1. SnCdAsSb [#160], lithium incorporated on the cadmium sublattice (Li_Cd), substituted fraction x = 1/7: DFT-r2SCAN substitution energy -0.09 eV
2. YCuSe2 [P21/c], Hf substituting for Y, 1 in 8: DFT-PBEsol theoretical widest gap near the Fermi level 0.704 eV, theoretical gap between filled and empty levels 0.000 eV
3. In6Al2Sb5PAs2 [Imm2]: DFT-HSE06 (remark: doubtful: it includes the strain energy of another functional's geometry) energy of mixing from In3AlP3As and In3AlSb3As in the Amm2 structure 21.53 meV/atom
4. Ru5Ni3 intermetallic [#187]: DFT-r2SCAN density of states within about 0.2 eV of the Fermi level 1.103 states/eV per atom